At the r2SCAN, from the optical spectrum level, CaRhAs (space group Pnma) shows a plasma energy of the free electrons of 3.13 eV.

According to an independent-particle absorption spectrum (r2SCAN+rVV10, shifted to HSE06's gap), ordered GeI0.5Cl1.5 (space group Cm) has a birefringence at 589 nm of 0.568 and a computed height of the onset of absorption above the band gap of 0.00 eV.